Task: estimate the PBEsol, harmonic result for Ag₃BaCuS₃ in Cmcm (element: Cu).
Answer: lowest Γ-point optical phonon frequency (PBEsol, negative if imaginary) 34 cm^-1, highest zone-centre vibrational frequency in PBEsol neglecting LO–TO splitting 380 cm^-1, PBEsol-calculated frequency of the lowest-lying cell-doubling phonon (negative for an unstable mode) -16 cm^-1, GGA-PBEsol frequency of the leading phonon instability (negative, 0 if absent) -16 cm^-1 and ω_max (PBEsol phonons) 390 cm^-1

Task: estimate the r²SCAN+rVV10 result for CsIn₂Sb₂ in I4/mmm.
Answer: E_form -0.40 eV/atom

Q: What does r²SCAN give for Cs₂Ge₂O₅ in Cc?
A: The volume per atom is 20.6 Å^3/atom.

Task: estimate the PBEsol, for the best-conducting or the mean polarisation result for GaMg₂Pd in Fm3̄m (wavelength: 633, thickness: 10).
Answer: energy of the lowest-lying plasmon mode for the most conducting or the mean polarization 12.95 eV